{"compound": "ordered Sn0.5Si0.125Ge0.375", "space_group": "#8", "system": "+1% strain along the [001] axis, no transverse cell relaxation", "method": "DFT (PBEsol)", "remark": "without LO-TO splitting", "highest zone-center phonon [cm-1]": 347}
{"compound": "InCdTlCl6", "space_group": "#149", "system": "at the lattice parameters of TlHgInCl6", "method": "PET-MAD-S 1.6 (machine-learned potential)", "remark": "without LO-TO splitting", "highest zone-center phonon [cm-1]": 269}
{"compound": "AlCr", "space_group": "#221", "method": "HSEsol", "remark": "not the ground state; without LO-TO splitting", "highest zone-center phonon [cm-1]": 330}
{"compound": "vanadium(IV) telluride", "space_group": "#164", "method": "rVV10", "remark": "without LO-TO splitting", "highest zone-center phonon [cm-1]": 248}